Computed values

BaMgCu in P-6m2 by HSE06 -> N(E) within ~0.2 eV of E<sub>F</sub> 0.567 states/eV per atom, mean Fermi speed 5.839 10⁵ m/s
strontium carbonate (SrCO<sub>3</sub>) in No. 160, uniaxial strain ∥ [0001]: -1.5% by PBE0-1/3 -> calculated minimum direct band gap 8.170 eV, energy relative to the unstrained structure 0.650 meV per atom, uniaxial stress (tension positive) -0.690 GPa
InAl<sub>3</sub>P<sub>3</sub>Sb in No. 156, with the lattice vectors of InAl<sub>3</sub>P<sub>3</sub>As by PBEsol (remark: without LO-TO splitting) -> highest optical phonon frequency at Γ 478 1/cm
LiRuF6 in R-3 by HSE06 -> volume per atom 13.8 Å³/atom
Sc<sub>2</sub>Ni<sub>3</sub>Pt in No. 166 by HSE06 -> N(E) within ~0.2 eV of E<sub>F</sub> 0.484 states/eV per atom, VRH shear modulus G 64.88 GPa, E<sub>Hill</sub> 171.8 GPa, elastic tensor component C<sub>11</sub> 261.5 GPa, elastic tensor component C<sub>12</sub> 117.8 GPa, elastic tensor component C<sub>13</sub> 113.3 GPa
Cu<sub>2</sub>MnSbS<sub>4</sub> in No. 121 by HSE06 -> E<sub>form</sub> -0.46 eV per atom
Y2ScIn2 in Immm by SevenNet-l3i5 (machine-learned potential) (remark: doubtful: it relaxed to a cell whose proportions differ from the given one's by over 8%; without LO-TO splitting) -> highest optical phonon frequency at Γ 154 1/cm
NbRu<sub>2</sub>Cu in No. 123 by WC -> N(E) within ~0.2 eV of E<sub>F</sub> 1.032 states/eV per atom, mean Fermi speed 3.117 10⁵ m/s